First-principles data

| Formula | Space group | Case | Functional | Remark | Result |
|---|---|---|---|---|---|
| TaRu$_{6}$Ga$_{5}$(0 1 0) surface | Cmmm, no. 65 | 19.2-Å-thick slab | r2SCAN | - | WF 4.68 eV |
| La$_{3}$AgO$_{6}$(1 1 0) surface | P2/m, no. 10 | 6.4-Å-thick slab | PBEsol | - | CBM depth below vacuum 4.06 eV |
| CsLiI2 | P4/nmm | (001) surface, 10.5 Å film | PBEsol | - | surface energy per unit area 0.07 J/m² |
| Ni$_{3}$GeSe$_{4}$ | I-42m, no. 121 | - | HSE12s | doubtful: the cells may be in different spin or electronic states, so their differences needn't come from the stated change | density of states within about 0.4 eV of the Fermi energy 0.575 states/eV per atom |
| Pd$_{5}$Se$_{4}$ | P2$_{1}$/c, no. 14 | - | HSE06 | - | density of states within about 0.4 eV of the Fermi energy 0.346 states/eV per atom |
| Al$_{6}$N$_{2}$P$_{3}$As | Cm, no. 8 | Zn$_{Al}$ defect (site 6 of 6), 1-in-18 replacement | r2SCAN | - | energy of substitution 1.49 eV |
| CaMnCl4 | P2/m | - | HSE06 | - | largest on-site spin moment 4.583 μ_B |
| Pt$_{2}$AuAg$_{8}$(0 0 1) surface | C2/m, no. 12 | 12.2-Å-thick slab | HSEsol | - | WF 4.46 eV |